{"compound": "a-Zr0.6Sm0.4O1.8/4H-SiC", "method": "r2SCAN with hybrid band edges", "remark": "a learned potential made the glass; this method failed a lab check: barrier for electrons; 4f levels left out", "CBO (Zr0.6Sm0.4O1.8 − 4H-SiC) [eV]": 0.418}